First-principles data

Formula  Symmetry  System  Method  Volume [Å^3/atom]
Cu3AlS4  I-42m  +1.5% uniaxial strain along [001]  r2SCAN  18
Ag₂CuAl₆  P3̄m1  -  PBEsol  17